First-principles data

According to HSE06 hybrid DFT, AgS₂Y(1 0 0) surface (space group No. 10) (13.0 Å film) has an electron affinity of 2.42 eV.
At the SOGGA level, AsBrSr₂ (space group No. 141) shows a bulk elastic modulus of 33 GPa.